Calculated properties

compound; case; method; remark; result
the gas-phase dissociative electron attachment e⁻ + TaCl3(OH) → TaCl3⁻ + OH; -; PBE0-D3(BJ)//ωB97X-D3(BJ); "not checked against measurements; a ground state's spin is unsure"; thermochemical threshold E_th(0 K) 3.43 eV
reaction GeFBr3(g) + e⁻ → GeFBr2⁻(g) + Br(g); -; ωB97M-V//ωB97X-D3(BJ); not checked against measurements; thermochemical threshold E_th(0 K) -0.80 eV
Pd at an Ta site in a-Ru50Ta50; averaged over the different sites; PBEsol on r2SCAN geometries; "the same calculation in r2SCAN missed its lab check; a learned potential made the glass; only 2 sites gave a value; sites were chosen for an easy hop of the host's atom"; activation energy offset from tantalum self-diffusion by vacancy hopping (migration energy difference minus vacancy binding energy) 0.28 eV
clean Cu2O(111) with adsorbed MoOCl4; non-dissociative adsorption, θ = 0.81 nm⁻²; r2SCAN+rVV10; "partly dissociated, with a bond stretched by over 18%; the gap nearly closes, so it's sensitive to the cell and method; distant slab atoms move, so it may depend on the cell's size; the surface is metastable, as it has a lower form; at best metastable, as a reacted form is lower in r2SCAN+rVV10"; "substrate deformation energy E_def,sub 1.47 eV; deformation energy of the adsorbate 2.69 eV; interaction energy between the deformed adsorbate and the deformed surface -7.89 eV; E_ads,nl (nonlocal dispersion part of the adsorption energy) -0.61 eV; ΔZPE of adsorption 0.01 eV; highest-frequency harmonic mode of the adsorbate 828 1/cm"
clean Si(001)-2×1; reaction GaCl(g) → GaCl* (adsorption of a growth species), 2.36 nm² cell; RPBE//r2SCAN+rVV10; not checked against measurements; adsorption energy (negative values indicate binding) -0.80 eV
low quartz (SiO2); (Ge_Si + N_O) complex, charge -1, atom: Ge with 1 N at 1.72 Å and 3 O at 1.78 to 1.79 Å, part of the defect; r2SCAN ΔSCF; such values missed their lab check; "Ge 2p XPS chemical shift vs. Ge on the Si site (q = 0) -2.34 eV; initial-state contribution to the Ge 2p core-level shift relative to substitutional Ge on the Si site in charge state 0 -2.11 eV; final-state contribution to the Ge 2p core-level shift relative to Ge on the Si site in charge state 0 -0.23 eV"
adsorption system of NF3 on hydroxylated ZrO2(-111) (monoclinic phase), 4.5 bridging OH nm^-2; coverage 0.75 per nm², reacted: split into NO (with O from the surface, unbound) and 3 × F (on Zr), 3 F-N bonds opened; HSE06-D3//r2SCAN+rVV10; "not checked against measurements; other products may be lower"; adsorption energy of the reacted state relative to the gas-phase molecule (negative if exothermic) -5.25 eV
gas-phase reaction of CpNi(η³-C3H5) with SiH2Cl2 to give CpNiH and SiHCl2CH2CHCH2; -; PW6B95-D3(BJ)//ωB97X-D3(BJ); "not checked against measurements; the saddle lies below the separated products; part of the path wasn't followed, so the barrier may be higher"; activation enthalpy at 298 K relative to the separated reactants on the singlet surface 78.8 kJ mol⁻¹
gaseous RuO2(OH)2⁻; doublet, anion of: dihydroxodioxoruthenium; ωB97X-D3(BJ); -; "Hirshfeld charge on Ru 0.61 e; Hirshfeld charge of each terminal oxygen attached directly to the central ruthenium -0.49 e; lowest charge on any coordinated OH group from Hirshfeld population analysis -0.33 e; max q_Hirshfeld(OH ligand) -0.31 e; Ru Hirshfeld spin population 0.53; Hirshfeld spin population per terminal O on the central Ru 0.23"
gaseous Ir(NMe2)⁻; doublet, anion of: (dimethylamido)iridium; ωB97M-V//ωB97X-D3(BJ); -; relative electronic energy of the quartet state (doublet = 0) 0.18 eV
O dangling bond (backed by one Si) with F in place of the O near the interface of SiO2 on Si(001) (model 3); d_int = 5.4 Å (in a-SiO2, from interface #1); HISS; "one site in one model; not checked against measurements"; passivation reaction energy (negative if exothermic) exchanging atoms with F2 molecules and O2 molecules (Fermi level at mid-gap of Si) -3.36 eV
gaseous ZrFCl⁻; doublet, anion of: chlorofluorozirconium; PBE0-D3(BJ)//ωB97X-D3(BJ); a ground state's spin is unsure; relative electronic energy of the quartet state (doublet = 0) 0.08 eV
InGaZnO4 with an amorphous structure; "O atom (bonded to 1 In, 1 Ga and 1 Zn; to 2 In, 1 Ga and 1 Zn without the defect; 2.86 Å from the defect) at interstitial H (charge -1; as H on metal; nearest metals In at 1.9 Å, In at 2.0 Å, Zn at 3.3 Å, Zn at 3.3 Å and Ga at 3.3 Å)"; r2SCAN meta-GGA; "not checked against measurements; a learned potential made the glass; usually not the lowest form at this charge; without the cell's charged background, about 0.2 eV higher per unit of positive charge; with the core hole its sign may differ"; "O 1s binding energy shift in the initial-state approximation, relative to the O mean in the pristine film -0.91 eV; initial-state chemical shift of the O 1s XPS binding energy from the same atom's defect-free value -0.47 eV"
aluminum adatom on ruthenium (0001); -; transition-state theory on r2SCAN+rVV10; "this method missed its lab check on barriers; the program warned about an electronic state"; "hop frequency per pathway in the easiest direction at 25 °C 1.7e+09 s⁻¹; hop frequency per pathway in the easiest direction at 100 °C 7.9e+09 s⁻¹; hop frequency per pathway in the easiest direction at 250 °C 4.6e+10 s⁻¹; hop frequency per pathway in the easiest direction at 400 °C 1.2e+11 s⁻¹"
isolated Ni⁰–Mo⁰ atom pair; lowest state found, E(AB) − E(A) − E(B); scalar-relativistic ωB97M-V; not checked against measurements; "pair interaction energy at an interatomic distance of 1.2 Å 39.30 eV; pair interaction energy at an interatomic distance of 1.3 Å 23.49 eV; pair interaction energy at an interatomic distance of 1.4 Å 13.86 eV; pair interaction energy at an interatomic distance of 1.5 Å 8.003 eV; pair interaction energy at an interatomic distance of 1.6 Å 4.453 eV; pair interaction energy at an interatomic distance of 1.8 Å 1.063 eV"
reaction TaH3Cp2* + H* → TaH3(Cp)* + CpH* on Si-terminated TaSi2(10-12); -; r2SCAN+rVV10//rev-vdW-DF2; "this method puts whole depositions too far uphill; the surface itself rearranges"; reaction energy relative to isolated adsorbed species, without coadsorbate interactions -1.33 eV
Ca-substituted m-phase Hf0.5Zr0.5O2 (P21/c) with a Ca cation fraction of 6.25% and a compensating O-vacancy fraction of 3.12%; zero stress, one Hf15Zr15Ca2O62 special quasirandom structure (SQS); r2SCAN+rVV10; -; "effective coordination number around Ca 5.8; average bond length l_av of Ca 2.277 Å; effective coordination number around Hf 6.6; average bond length l_av of Hf 2.123 Å; effective coordination number around Zr 6.5; average bond length l_av of Zr 2.134 Å"
adsorbed Ta(CH3)2NCl2 on ε-TaN(10-11) (N termination); -; rev-vdW-DF2; some starts fell apart, so it may be short-lived; "shortest Ta-N distance (adsorbate Ta, surface N) 2.11 Å; d_min(Ta_ads-Ta_surf) 2.95 Å; shortest Cl-Ta distance (adsorbate Cl, surface Ta) 2.45 Å; shortest N-Ta distance (adsorbate N, surface Ta) 2.02 Å; length of the Ta–C bond in the adsorbed state 2.21 Å; length of the longest Ta-Cl bond within the adsorbed species 2.68 Å"
atomic O adsorbed on fluorinated rutile SnO2(110), with 4.7 terminal F and 4.7 bridging F per nm²; adsorbate loading of 0.78 per nm²; ωB97M-V//r2SCAN+rVV10; "not checked against measurements; depends on the slab's thickness"; "adsorption energy (negative if bound) -0.55 eV; binding energy relative to ½ O2 (negative = more stable than ½ O2) 2.13 eV"
amorphous Si3N4 surface with 4.3 NH2 nm⁻² and 4.3 NH nm⁻²; (tert-butyl)phosphine adsorbed, 1.16 nm² supercell; transition-state theory on ωB97M-V//r2SCAN+rVV10; "not checked against measurements; one patch of a glass that a learned potential made; the slab has a lower form"; "k_B T² d ln k_des/dT for molecular desorption at 250 °C 0.47 eV; log10 of the rate constant for non-dissociative desorption in s⁻¹ at 150 °C 10.6; log10 of the rate constant for non-dissociative desorption in s⁻¹ at 250 °C 11.7; log10 of the rate constant for non-dissociative desorption in s⁻¹ at 350 °C 12.4; log10 of the rate constant for non-dissociative desorption in s⁻¹ at 450 °C 12.9"
clean Mo(110); "surface Mo atom (bonded to 10 Mo, and to Si of the adsorbate; 0.1 Å below the adsorbate-free surface's top heavy atom) beside reacted Si2Cl6 (split into 2 × ClSi (on Mo) and 4 × Cl (on Mo)), coverage = 0.89/nm2"; r2SCAN ΔSCF on r2SCAN+rVV10 geometries; "its lab check passed, but had no case like this; other products may be lower"; "binding energy E_b of the molybdenum 3d5/2 level with respect to the Fermi energy after calibration to one experimental line 227.59 eV; molybdenum 3d5/2 core-electron binding energy shift (ΔCEBE) from the same level in the substrate -0.31 eV; initial-state contribution to the substrate-referenced molybdenum 3d5/2 binding-energy shift -0.28 eV; Mo 3d5/2 core-level shift from the substrate line (final-state part only) -0.03 eV"
clean Ta(110); aniline adsorbed, 1.23 nm² supercell; transition-state theory on optB88-vdW//r2SCAN+rVV10; not checked against measurements; "k_B T² d ln k_des/dT for molecular desorption at 250 °C 2.91 eV; log10 of the rate constant for non-dissociative desorption in s⁻¹ at 150 °C -15.3; log10 of the rate constant for non-dissociative desorption in s⁻¹ at 250 °C -8.6; log10 of the rate constant for non-dissociative desorption in s⁻¹ at 350 °C -4.1; log10 of the rate constant for non-dissociative desorption in s⁻¹ at 450 °C -0.9"
MoO2(NH3)Cl(ad) → MoO2(HCl)(NH2)(ad) step on the Mo/N termination of β-Mo2N(001); -; harmonic transition-state theory on RPBE//rev-vdW-DF2; "a bond is so stretched that an adsorbate may be little more than its pieces; only an estimate, as no saddle converged"; log10 of the reverse rate constant in s⁻¹ at 300 °C 11.9
Br atom loss from gaseous BiBr3 to form BiBr2; -; r2SCAN-D4//ωB97X-D3(BJ); not checked against measurements; dissociation energy at 0 K 2.62 eV